## AgZn2InSe4 [P3m1]
HSEsol results
E_form: -0.65 eV/atom

## BiNb6Sb [Pm-3, cubic]
r2SCAN meta-GGA results
modulus of elasticity in shear: 80 GPa
Young's modulus E: 208 GPa

## CTa3Ti [P21/m, monoclinic]
r2SCAN meta-GGA results
density: 13.27 g/cm³
cohesive energy: 7.62 eV/atom
DOS at the Fermi level: 0.762 per eV per atom

## AsFe2O5 [P21/c, monoclinic]
r2SCAN+U results
net magnetization: 0.00 μB/atom

## Bi2Zn3 [P42/nmc, tetragonal], spin polarization neglected
r2SCAN+rVV10 results
E_form: 0.17 eV/atom

## infinite-layer CaCuO2
G0W0 from HSE06 results
minimum direct quasiparticle gap within a single spin channel (G_0W_0, HSE06 starting point): 3.87 eV
CBM exchange splitting (G0W0, HSE06 starting point): 0.00 eV
G0W0 quasiparticle band gap with an HSE06 starting point: 3.23 eV
splitting between majority- and minority-spin valence band edges in HSE06-based G0W0: 0.00 eV
observed: band gap = 1.5 eV

## HgI2Se2Zn2 [Fmm2, orthorhombic]
r2SCAN meta-GGA results
V/N: 30.9 A^3/atom

## MgTcO3 [R3c], (11-20) surface
r2SCAN meta-GGA results
surface energy γ: 1.78 J/m^2